DFT results

The (211) surface plane of cubic perovskite barium titanium oxide was studied in r2SCAN (remark: may be polar), where its E_surf equals 2.18 J/m^2.

Within r2SCAN+rVV10, the (010) surface plane of Cs2PbBi2 (Ibam) is found to have an E_surf of 0.16 J/m^2.

Within r2SCAN+rVV10, the (210) surface plane of CaPtCu (Pnma) is found to have an E_surf of 1.23 J/m^2.

The (101) surface plane of Ag7Cr8Hf8SnS32 (Fmm2) was studied in r2SCAN, where its E_surf equals 0.55 J/m^2.

Within r2SCAN, the (1-11) surface of Ba8Sr7CaBi8In8O48 (P1) (remark: may be polar) is found to have an E_surf of 1.11 J/m^2.

The (331) surface of fcc La (Fm-3m) was studied in r2SCAN, where its E_surf equals 0.80 J/m^2.

Within r2SCAN, the (110) surface plane of Zr3CdN (Pm-3m) is found to have an E_surf of 2.10 J/m^2.

The (112) surface plane of Sc5Ge4 (Cmce) was studied in r2SCAN, where its E_surf equals 1.39 J/m^2.

Within r2SCAN+rVV10, the (111) surface plane of MnSnI4 (C2/m) is found to have an E_surf of 0.19 J/m^2.

Within r2SCAN, the (10-12) surface plane of MoNi15Si24 (P3m1) (NM calculation) is found to have an E_surf of 1.65 J/m^2.

Within r2SCAN, the (001) surface of CsCu3S2 (C2/m) is found to have an E_surf of 0.33 J/m^2.

Within r2SCAN+rVV10, the (01-13) surface plane of Sr2(CN2)F2 (P-3m1) is found to have an E_surf of 0.66 J/m^2.

Within r2SCAN+U, the (110) surface plane of MgMnSi2O6 (C2/c) is found to have an E_surf of 0.87 J/m^2.

Within r2SCAN, the (0001) surface of Bi16AuSc15S48 (R3) is found to have an E_surf of 0.48 J/m^2.

Within r2SCAN, the (31-1) surface of Hf2Mo2C3 (C2/m) is found to have an E_surf of 1.96 J/m^2.

Within r2SCAN+rVV10, the (331) surface of CsYI4 (C2/c) (remark: perhaps lowered by a distortion) is found to have an E_surf of 0.12 J/m^2.

Within r2SCAN+rVV10, the (11-20) surface plane of Ca4IrO6 (R-3c) is found to have an E_surf of 1.16 J/m^2.

Within r2SCAN, the (0001) surface plane of NbBe3 (R-3m) is found to have an E_surf of 2.74 J/m^2.

The (001) surface plane of ScB4 (P4/mbm) was studied in r2SCAN+rVV10, where its E_surf equals 2.26 J/m^2.

The (101) surface of SnGeO4 (P-421m) was studied in r2SCAN+rVV10, where its E_surf equals 1.42 J/m^2.

Within r2SCAN+U+rVV10, the (120) surface of ZnMoO4 (P2/c) is found to have an E_surf of 0.94 J/m^2.

Within r2SCAN, the (11-20) surface plane of Ti2Ge (P63/mmc) is found to have an E_surf of 1.74 J/m^2.

The (11-20) surface plane of HfZr (P-6m2) was studied in r2SCAN, where its E_surf equals 1.87 J/m^2.

The (111) surface plane of Sb3Te (Cmcm) was studied in r2SCAN+rVV10 (remark: perhaps lowered by a distortion), where its E_surf equals 0.36 J/m^2.

The (116) surface plane of LaIr2In7 (I4/mmm) was studied in r2SCAN, where its E_surf equals 0.94 J/m^2.

The (211) surface of BaTaO2N (P4/mmm) was studied in r2SCAN, where its E_surf equals 1.17 J/m^2.

The (12-1) surface plane of Cu2ZnSiTe2S2 (C2) was studied in r2SCAN, where its E_surf equals 0.40 J/m^2.

The (121) surface plane of Ta3B4 (Immm) was studied in r2SCAN, where its E_surf equals 2.75 J/m^2.

Within PBEsol, the (10-11) surface plane of hafnium tin carbide MAX phase (P63/mmc) is found to have an E_surf of 2.00 J/m^2.

The (110) surface plane of Hg4TeSe3 (Pmn21) was studied in r2SCAN, where its E_surf equals 0.14 J/m^2.

The (21-30) surface of YCo3Ni2 (P6/mmm) was studied in r2SCAN, where its E_surf equals 2.05 J/m^2.

The (111) surface plane of Rb2KFeF6 (Fm-3m) was studied in r2SCAN+U, where its E_surf equals 0.39 J/m^2.